Computed values

[DFT-r2SCAN] TaZn (P4/mmm): resistivity times mean free path, ρλ (along c) = 23.46 10⁻¹⁶ Ω m²
[MACE-MPA-0+D3(BJ) (machine-learned potential)] AsF4 (#1), at 4.5 gigapascals (remark: without LO-TO splitting): top optical phonon = 725 cm-1
[SevenNet-l3i5 (machine-learned potential)] TiCu3Ga4 (P4/mmm): lowest optical phonon at the zone centre (negative if imaginary) = -60.71 cm⁻¹
[WC] K2AlTlTe4 (potassium aluminum thallium telluride) (#121): theoretical smallest direct gap = 0.754 eV
[DFT-PBEsol] CaAl2Si2O8 (#147): lowest optical phonon at the zone centre (negative if imaginary) = 116.5 cm⁻¹, mean electronic relative permittivity = 2.681, mean lattice thermal conductivity at 300 K = 8.609 W/(m K), lattice thermal conductivity across the c axis at 300 K = 9.918 W/(m K), lattice thermal conductivity along the c axis at 300 K = 5.990 W/(m K), mean lattice thermal conductivity at 300 K with a single isotope of each element = 8.646 W/(m K); vs experimental value: CaAl2Si2O8 (anorthite, P-1): thermal conductivity 1.68 W/(m K) (295 K), thermal conductivity 1.68 W/(m K) (average over directions), thermal conductivity 1.69 W/(m K) (293 K)
[DFT-r2SCAN] MgCd4S2Se3 (#44): lattice constant a = 4.238 Å, lattice constant b = 4.247 Å, lattice constant c = 29.84 Å, density = 4.793 g/cm³, mean distance to the nearest neighbour = 2.569 Å
[DFT-PBEsol] Cs2CuAuI6 (cesium copper gold iodide) (#139) (remark: doubtful: two programs disagree under PBEsol): mean electron mass = 0.34 m_e
[DFT-HSE06] Al3InP3Sb (Pmm2): theoretical band gap = 1.41 eV
[HISS] intermetallic Mn2Sn (#139): theoretical band gap = 0.00 eV
[PET-OMat-S (machine-learned potential)] HfTa2V3N6 (hafnium tantalum vanadium nitride) (#187) (remark: without LO-TO splitting): top optical phonon = 663 cm-1
[DFT-HSE06] Mg4Mn4Si3Ge (#107) (remark: not the ground state): net moment = 1.36 μB/atom
[RPA@r2SCAN] NaZnP (sodium zinc phosphide) (#194): energy of formation = -0.55 eV/atom